intermetallic U₂Pt₂In (space group P4/mbm, No. 127) by DFT (PBEsol) (remark: not the ground state) -> density of states within about 0.2 eV of the Fermi level 2.635 states/eV per atom, spin polarisation near the Fermi level 67.52 %, largest spin moment on one atom 1.536 μB
Mn₂TiSe₄ (manganese titanium selenide) (space group Cm, No. 8), (0 1 0) surface plane, film thickness 7.0 Å by DFT (PBEsol) -> density of states within about 0.2 eV of the Fermi level 0.600 states/eV per atom, spin polarisation near the Fermi level -28.84 %, largest spin moment on one atom 3.825 μB
W₃CrB₄ (tungsten chromium boride) (space group Imm2, No. 44) by DFT (PBEsol) -> density of states within about 0.2 eV of the Fermi level 0.434 states/eV per atom
Sc₃BiTe₂ (scandium bismuth telluride) (space group Immm, No. 71) by r2SCAN+SOC -> density of states within about 0.2 eV of the Fermi level 0.645 states/eV per atom